Ge3Si2C (space group P3m1)
functional: PET-OMAD-S (machine-learned potential)
lowest optical phonon frequency at Γ (imaginary shown as negative): 74.62 cm^-1

Ir5Co (space group P-62m)
functional: GGA-PBEsol
remark: not the ground state
lowest optical phonon frequency at Γ (imaginary shown as negative): 127.1 cm^-1

Zr5Ru (space group P4/mmm)
functional: PET-OMAD-S (machine-learned potential)
lowest optical phonon frequency at Γ (imaginary shown as negative): 71.26 cm^-1

SrIr4Ga2Ge4 (space group I-42m)
functional: GGA-PBEsol
lowest optical phonon frequency at Γ (imaginary shown as negative): 72.11 cm^-1

LaPt2Ga (space group P6_3/mmc)
functional: GGA-PBEsol
lowest optical phonon frequency at Γ (imaginary shown as negative): 46.23 cm^-1

Ga2Al3O8 (space group C2/m)
functional: GGA-PBEsol
lowest optical phonon frequency at Γ (imaginary shown as negative): 155.3 cm^-1

Sc4CNO2 (space group I4/mmm)
functional: SevenNet-0 (machine-learned potential)
lowest optical phonon frequency at Γ (imaginary shown as negative): 166.4 cm^-1

PbSnSTe (space group P2_1/m)
functional: GGA-PBEsol
lowest optical phonon frequency at Γ (imaginary shown as negative): 34.04 cm^-1

W4B3 (space group C2/m)
functional: GGA-PBEsol
lowest optical phonon frequency at Γ (imaginary shown as negative): 131.6 cm^-1

CdHg2S3 (space group Imm2)
functional: MACE-MPA-0 (machine-learned potential)
lowest optical phonon frequency at Γ (imaginary shown as negative): 27.20 cm^-1

Zr6VGa2 (space group P-62m)
functional: r²SCAN
remark: doubtful: it relaxed to a cell whose proportions differ from the given one's by over 8%
lowest optical phonon frequency at Γ (imaginary shown as negative): 86.81 cm^-1

CaRhSi (space group P4/nmm)
functional: MACE-MPA-0 (machine-learned potential)
lowest optical phonon frequency at Γ (imaginary shown as negative): 133.7 cm^-1